Simulation summary

Formula & Symmetry & Method & Remark & Result \\
\hline
InGaAl4N6 & Cm & GGA-PBEsol & doubtful & hole effective mass m_h* harmonically averaged over directions 0.877 m_e \\
InAu2AsSe4 & P1, triclinic & HLE17 & - & hole effective mass m_h* harmonically averaged over directions 0.798 m_e \\
Cs2KI3 & P-3m1, trigonal & GGA-PBEsol & - & hole effective mass m_h* harmonically averaged over directions 1.241 m_e; G_Hill 4.85 GPa; Hill-averaged Young's modulus 12.64 GPa; elastic tensor component C11 16.44 GPa; elastic tensor component C12 5.94 GPa \\
Ba3Cd3SbAs2H3 & R3, rhombohedral & r2SCAN meta-GGA & - & hole effective mass m_h* harmonically averaged over directions 0.284 m_e \\